Computed values

Q: What does HSE give for the (100) surface plane of SrSbO2Cl [Cmcm] (5.6 Å film)?
A: The calculated minimum direct energy gap is 3.188 eV.

Task: estimate the GGA-PBEsol result for Pt-site Pd in RuPtNi2 [P4/mmm] (1 in 8).
Answer: density of states within about 0.4 eV of the Fermi energy 1.293 states/eV per atom

Q: What does rVV10 give for SbSeO [C2]?
A: The directionally averaged hole effective mass (harmonic mean) is 0.659 m_0, the Voigt–Reuss–Hill shear modulus is 13.87 GPa, the Hill-averaged Young's modulus is 34.91 GPa and the Hill-averaged Poisson ratio is 0.258.

Task: estimate the HISS result for the (11-20) surface plane of Co2PtNiCu4 [P3m1] (5.1 Å film).
Answer: calculated bandgap energy 0.00 eV

Q: What does r²SCAN give for Sr3CaIr2Rh6 [R3m]?
A: The density is 9.637 g/cm³, the mean nearest-neighbour distance is 2.814 Å, the a-axis lattice constant is 5.475 Å, the c is 25.99 Å, the avg. distance from Ca to its 16 NNs is 3.187 Å and the avg. distance from Sr to its 16 NNs is 3.221 Å.

Task: estimate the MS0 result for the (11-20) surface plane of NbMoN [P3m1] (6.2 Å film).
Answer: calculated bandgap energy 0.00 eV

Task: estimate the EAM (force field) result for the (0001) surface of Pd3Ni [P63/mmc] (6.6 Å film).
Answer: γ_surf 1.53 J/m2

Q: What does DFT-LDA give for the (010) surface plane of InAl4PAs4 [Cm] (6.1 Å film)?
A: The CBM depth below vacuum is 5.00 eV.

Q: What does HSE give for C-site P in Rb2HgC4N4 [Fd-3m] (1 in 16)?
A: The calculated widest band gap in the vicinity of the Fermi level is 3.075 eV, the calculated energy gap between occupied and unoccupied states is 1.862 eV, the total magnetization of the cell is 1 μ_B and the largest atomic spin magnetic moment is 0.300 μ_B.

Task: estimate the SevenNet-0 (machine-learned potential) result for Se-site As (site 1 of 4) in TiZr2TaSe8 [C2/m] (1 in 16) (remark: doubtful: it includes the strain energy of another functional's geometry).
Answer: energy of substitution 0.99 eV

Task: estimate the r²SCAN+D3(BJ)-ATM result for the (0001) surface of Mg3YSc3 [P63/m] (10.5 Å film).
Answer: WF 3.78 eV

Task: estimate the r²SCAN result for a neutral Pd vacancy (site 1 of 5) in Pd12Sn3Bi [P4/mmm] (32-atom cell).
Answer: average nearest-neighbor outward relaxation at the defect site -0.035 Å and maximum host-atom displacement 0.061 Å

Q: What does r²SCAN give for the (110) surface plane of SrLa4Se5 [I4/mmm] (6.0 Å film)?
A: The WF is 2.40 eV.

Task: estimate the r²SCAN+SOC result for Ga-site Li (8-fold site) in CaRhGa3 [I4mm] (1 in 15).
Answer: density of states within about 0.4 eV of the Fermi energy 0.463 states/eV per atom

Q: What does WC give for the (110) surface of Pb2CdSeTe2 [C2/m] (4.2 Å film)?
A: The calculated minimum direct energy gap is 1.541 eV.

Q: What does r²SCAN+rVV10 give for a free-standing 2D crystal of CrGa2S4 [P-3m1] (1 layer)?
A: The density of states within about 0.2 eV of the Fermi energy is 0.527 states/eV per atom, the spin polarisation in the vicinity of the Fermi level is 78.55 % and the largest atomic spin magnetic moment is 3.504 μ_B.

Q: What does PBEsol+DMFT give for Sb-site Sn in chromium antimony triselenide [Pnma] (1 in 8)?
A: The maximum PM-phase persistent d-shell moment is 3.246 μ_B and the maximum equal-time d-shell moment is 3.452 μ_B.

Task: estimate the HSE12 result for the (100) surface plane of Sr2Ca2Bi2S [I4/mmm] (12.9 Å film).
Answer: CBM depth below vacuum 2.91 eV

Task: estimate the GGA-PBEsol result for Sc4RhPd2Ga [R-3m].
Answer: volume 17.4 A^3/atom

Q: What does GGA-PBEsol give for the (100) surface plane of Ca2Ni2Ga3 [C2/m] (13.4 Å film)?
A: The WF is 3.25 eV.

Task: estimate the r²SCAN result for a neutral vacancy on the Se sublattice (6-fold site) in Sc6ZrSe8 [I4/mmm] (30-atom cell, from the pure elements) (remark: doubtful).
Answer: formation energy 4.06 eV

Q: What does MACE-MPA-0+D3(BJ) (machine-learned potential) give for Ge substituting for O (next to 1 Zr) in Ruddlesden-Popper Ba2ZrO4 [I4/mmm] (1 in 20)?
A: The energy of substitution is 7.12 eV.

Task: estimate the GGA-PBEsol result for a neutral Pd vacancy (next to 3 Ag and 9 Pd) in Pd4Ag [R-3m] (35-atom cell, Pd-rich).
Answer: formation energy 1.47 eV

Task: estimate the HSE result for the (110) surface plane of TaNiAl2 [P4/mmm] (8.0 Å film).
Answer: WF 4.42 eV

Task: estimate the r²SCAN result for Al3In3PAs5 [P1].
Answer: directionally averaged hole effective mass (harmonic mean) 0.244 m_0 and energy relative to the composition-weighted average of In6PAs5 and Al6PAs5 in their R3 forms 10.57 meV/atom

Q: What does GGA-PBEsol give for a neutral B vacancy in GaAl2BP4 [P3m1] (32-atom cell)?
A: The total magnetization of the cell is 0.940 μ_B and the largest atomic spin magnetic moment is 0.172 μ_B.

Task: estimate the r²SCAN result for TiMo8 [C2/m].
Answer: a-axis lattice constant 12.97 Å, length of lattice vector b 4.453 Å, c 5.230 Å, density 9.636 g/cm³, mean nearest-neighbour distance 2.711 Å and lattice angle β of the conventional cell 111.5 degrees

Task: estimate the GGA-PBEsol result for the (11-20) surface plane of FePtPdNi [R3m] (8.0 Å film).
Answer: γ_surf 2.22 J/m2

Q: What does r²SCAN give for SnTe [P-3m1]?
A: The a-axis lattice constant is 4.398 Å and the c is 7.867 Å.

Task: estimate the MS2 result for vanadium-site Zn in scheelite-type yttrium vanadate [I4_1/a] (1 in 4).
Answer: total magnetization of the cell 3 μ_B and largest atomic spin magnetic moment 0.645 μ_B

Q: What does PET-OMat-S (machine-learned potential) give for a neutral In vacancy (site 1 of 2) in In2Ga2Al3N7 [R3m] (42-atom cell, from the pure elements)?
A: The formation energy is 5.35 eV.

Task: estimate the HSE result for the (001) surface of Ni5Cu4 [I4/mmm] (7.0 Å film) (remark: doubtful: the cells may be in different spin or electronic states, so their differences needn't come from the stated change).
Answer: density of states within about 0.2 eV of the Fermi energy 0.220 states/eV per atom, spin polarisation in the vicinity of the Fermi level 15.88 % and largest atomic spin magnetic moment 0.970 μ_B